First-principles data

## 4H-SiC (P63mc), vanadium (V, which isn't a vacancy) on Si's site next to a vacancy of C, on the hexagonal site of C and the quasi-cubic site of Si, net spin 1 μB at charge +2 and 2 μB at charge +1, in a metastable form at charge +1
HSE06 results
mass-weighted structural difference ΔQ = (Σ mi ΔR_i²)^½ between charge states +2 and +1: 1.00 amu^½ Å
max. atomic displacement, +2/+1: 0.11 Å

## gallium monophosphide, tin-on-phosphorus substitution, total magnetic moment 2 μB for q = +1 and 1 μB for q = 0
HISS results
remark: the spin is unsure
mass-weighted structural difference ΔQ = (Σ mi ΔR_i²)^½ between charge states +1 and 0: 2.09 amu^½ Å
max. atomic displacement, +1/0: 0.11 Å

## near-interface Ga vacancy in a pseudomorphic In0.5Ga0.5As/InP(001) heterostructure, 8.1 Å into the In0.5Ga0.5As from interface 1, site bonded to 4 As
HSE06 results
remark: one site in one model; one charge is only metastable; the defect moves or rebonds away from this site; not converged with the cell's size; this method missed its lab check; includes rebonding
mass-weighted atomic displacement on charge capture or emission, ΔQ (+1/-3): 23.3 amu^½ Å

## c-diindium trioxide, nitrogen-on-oxygen substitution paired with a hydrogen interstitial defect, total spin moment of 0 μB in the +2 charge state and 1 μB in the +1 charge state, with a metastable structure in the +2 charge state
HSE06 results
remark: one charge is never the lowest (negative U)
mass-weighted structural difference ΔQ = (Σ mi ΔR_i²)^½ between charge states +2 and +1: 5.66 amu^½ Å
max. atomic displacement, +2/+1: 0.86 Å

## diamond cubic Si (Fd-3m), Ge on Si's site next to Pt on Si's site, net spin 1 μB at charge +1 and 0 μB at charge 0
r²SCAN results
remark: the spin is unsure; the pair isn't bound at some charges
mass-weighted structural difference ΔQ = (Σ mi ΔR_i²)^½ between charge states +1 and 0: 2.91 amu^½ Å
max. atomic displacement, +1/0: 0.19 Å

## gallium mononitride, scandium-on-gallium substitution paired with a nitrogen interstitial, total magnetic moment 1 μB for q = +2 and 2 μB for q = +1
r²SCAN results
remark: one charge would lose its carrier to a band
mass-weighted structural difference ΔQ = (Σ mi ΔR_i²)^½ between charge states +2 and +1: 3.32 amu^½ Å
max. atomic displacement, +2/+1: 0.49 Å

## zinc monoxide, platinum-on-zinc substitution, total magnetic moment 2 μB for q = +2 and 1 μB for q = +1
HSE06 results
remark: the spin is unsure
mass-weighted structural difference ΔQ = (Σ mi ΔR_i²)^½ between charge states +2 and +1: 5.30 amu^½ Å
max. atomic displacement, +2/+1: 0.26 Å

## β-gallium sesquioxide, calcium-on-gallium substitution paired with an oxygen vacancy, with the Ga site 4-coordinated by O (⟨d⟩ = 1.84 Å) and the O site 3-coordinated by Ga (⟨d⟩ = 1.91 Å), net spin moment 2 μ_B at q = +3, 1 μ_B at q = +2
DD-r2SCAN results
mass-weighted structural difference ΔQ = (Σ mi ΔR_i²)^½ between charge states +3 and +2: 2.94 amu^½ Å
max. atomic displacement, +3/+2: 0.24 Å

## MgO (Fm-3m), Cr on Mg's site, net spin 3 μB at charge +1 and 4 μB at charge 0
r²SCAN results
mass-weighted structural difference ΔQ = (Σ mi ΔR_i²)^½ between charge states +1 and 0: 1.61 amu^½ Å
max. atomic displacement, +1/0: 0.22 Å

## oxygen interstitial (O_i) in the vicinity of the SiO2–4H-SiC(1-100) interface, z = 0.1 Å into a-SiO2 (z = 0 at interface 2), nearest bonded atoms 3 Si at q = +2 and 2 Si at q = -2
HSE06 results
remark: one site in one model; its rebonding leaves an atom further out short of a bond; its depth differs with its charge; this method missed its lab check; includes rebonding
mass-weighted atomic displacement on charge capture or emission, ΔQ (0/-2): 13.2 amu^½ Å

## carbon (Fd-3m), selenium substitutional, total magnetic moment 1 μB for q = +1 and 0 μB for q = 0
r²SCAN results
mass-weighted structural difference ΔQ = (Σ mi ΔR_i²)^½ between charge states +1 and 0: 1.08 amu^½ Å
max. atomic displacement, +1/0: 0.10 Å

## baddeleyite (zirconium(IV) oxide), carbon interstitial defect, total spin moment of 0 μB in the 0 charge state and 1 μB in the -1 charge state, with a metastable structure in the 0 charge state
r²SCAN results
remark: one charge is never the lowest (negative U)
mass-weighted structural difference ΔQ = (Σ mi ΔR_i²)^½ between charge states 0 and -1: 2.89 amu^½ Å
max. atomic displacement, 0/-1: 0.44 Å

## O interstitial near the amorphous HfO2/amorphous Al2O3 interface, 5.8 Å from interface 1 in a-HfO2, coordinated by 3 Hf and 1 O in the +2 charge state and by 4 Hf in the -2 charge state
HSE06 results
remark: one site in one model; includes a wider rearrangement of the stack; the defect moves or rebonds away from this site; not converged with the cell's size; its depth differs with its charge; this method missed its lab check; includes rebonding
mass-weighted atomic displacement on charge capture or emission, ΔQ (0/-2): 32.2 amu^½ Å

## wurtzite AlN (P63mc), K on Al's site, net spin 1 μB at charge +1 and 0 μB at charge 0
r²SCAN results
remark: the spin is unsure; may be a broken-symmetry spin state
mass-weighted structural difference ΔQ = (Σ mi ΔR_i²)^½ between charge states +1 and 0: 1.73 amu^½ Å
max. atomic displacement, +1/0: 0.18 Å

## O interstitial near the amorphous HfO2/amorphous InGaZnO4 interface, 0.7 Å from interface 2 inside amorphous InGaZnO4, coordinated by 1 Hf + 1 In + 1 O in the +1 charge state and by 2 Hf + 1 In in the -2 state
HSE06 results
remark: one site in one model; the glass itself may hold the carrier; the defect moves or rebonds away from this site; this method missed its lab check; includes rebonding
mass-weighted atomic displacement on charge capture or emission, ΔQ (0/-2): 13.2 amu^½ Å

## interstitial Cl near the interface of amorphous Al2O3 on amorphous InGa3Zn2O8, 1.3 Å into the amorphous InGa3Zn2O8 from interface 2, bonded to 1 Ga + 1 In + 1 Zn at charge +1, bonded to 1 Ga + 1 Zn at charge -1
HSE06 results
remark: one site in one model; includes a wider rearrangement of the stack; involves a charge at which the stack's own anions bond to each other; the defect moves or rebonds away from this site; not converged with the cell's size; this method missed its lab check; includes rebonding
mass-weighted atomic displacement on charge capture or emission, ΔQ (+1/-1): 25.3 amu^½ Å

## InGaZnO4 (P2/m), W on In's site next to Zn on Ga's site, with its cations ordered, on the In site with 6 O neighbours at a mean 2.19 Å, net spin 0 μB at charge +2 and 1 μB at charge +1
HISS results
mass-weighted structural difference ΔQ = (Σ mi ΔR_i²)^½ between charge states +2 and +1: 6.79 amu^½ Å
max. atomic displacement, +2/+1: 0.47 Å

## gallium monoarsenide, bismuth-on-gallium substitution, total magnetic moment 0 μB for q = +2 and 1 μB for q = +1
HISS results
mass-weighted structural difference ΔQ = (Σ mi ΔR_i²)^½ between charge states +2 and +1: 1.55 amu^½ Å
max. atomic displacement, +2/+1: 0.07 Å

## HfZrO4 (Pc), N on O's site, on the O site with 2 Hf + 1 Zr neighbours at a mean 2.11 Å, net spin 1 μB at charge +2 and 0 μB at charge +1, in a metastable form at charge +1
HSE06 results
mass-weighted structural difference ΔQ = (Σ mi ΔR_i²)^½ between charge states +2 and +1: 2.65 amu^½ Å
max. atomic displacement, +2/+1: 0.22 Å

## O interstitial near the amorphous La2O3/amorphous SiO2 interface, depth 4.8 Å in amorphous SiO2 measured from interface 2, bonds to 1 O and 1 Si in the 0 charge state and to 2 Si in the -2 state
HSE06 results
remark: one site in one model; includes a wider rearrangement of the stack; the defect moves or rebonds away from this site; not converged with the cell's size; its depth differs with its charge; this method missed its lab check; includes rebonding
mass-weighted atomic displacement on charge capture or emission, ΔQ (0/-2): 26.5 amu^½ Å

## rutile TiO2 (P42/mnm), Os on Ti's site, net spin 1 μB at charge +3 and 2 μB at charge +2
DD-r2SCAN results
remark: depends on the cell's size
mass-weighted structural difference ΔQ = (Σ mi ΔR_i²)^½ between charge states +3 and +2: 1.50 amu^½ Å
max. atomic displacement, +3/+2: 0.07 Å

## β-trisilicon tetranitride, carbon-on-silicon substitution paired with a germanium-on-silicon substitution, total spin moment of 1 μB in the +1 charge state and 0 μB in the 0 charge state, with a metastable structure in the 0 charge state
DD-r2SCAN results
mass-weighted structural difference ΔQ = (Σ mi ΔR_i²)^½ between charge states +1 and 0: 4.01 amu^½ Å
max. atomic displacement, +1/0: 0.69 Å

## corundum (aluminum(III) oxide), nickel-on-aluminum substitution, total magnetic moment 2 μB for q = -1 and 1 μB for q = -2
r²SCAN results
mass-weighted structural difference ΔQ = (Σ mi ΔR_i²)^½ between charge states -1 and -2: 2.62 amu^½ Å
max. atomic displacement, -1/-2: 0.29 Å

## cubic boron monoarsenide, copper-on-boron substitution, total magnetic moment 1 μB for q = -1 and 0 μB for q = -2
r²SCAN results
mass-weighted structural difference ΔQ = (Σ mi ΔR_i²)^½ between charge states -1 and -2: 1.08 amu^½ Å
max. atomic displacement, -1/-2: 0.05 Å